Task: estimate the rev-vdW-DF2 result for solid Sc(C5Me5)2(CH2SiMe3) (CH2SiMe3 has SMILES C[Si](C)(C)[CH2-]) (4 formula units per primitive cell of the P21/c molecular crystal).
Answer: density 1.143 g/cm³ and lattice constant along the unique axis 11.152 Å

Q: What does r2SCAN+rVV10 give for wurtzite AlN with La on 25% of the cation sites (stress-free, one quasi-random Al36La12N48 cell)?
A: The density is 4.567 g/cm³, the effective polar phonon frequency (perpendicular to c) is 462 cm-1 and the effective polar phonon frequency (along c) is 429 cm-1.

Q: What does r2SCAN+rVV10 give for Ba-doped monoclinic HfO2 (P21/c) with Ba on 3.12% of cation sites and charge-compensating vacancies on 1.56% of O sites (lattice-matched to the polar phase's (001) plane under -1% biaxial strain, own minimum-energy orientation, cation disorder from a single Hf31BaO63 SQS)?
A: The density is 10.235 g/cm³ and the effective polar phonon frequency is 348 cm-1.

Q: What does r2SCAN+rVV10 give for tetragonal (P42/nmc) ZrO2 with La on 3.12% of the cation sites, Ga on 3.12% of the cation sites and compensating vacancies on 1.56% of the O sites (stress-free, one quasi-random Zr30LaGaO63 cell)?
A: The density is 6.073 g/cm³ and the effective polar phonon frequency is 218 cm-1.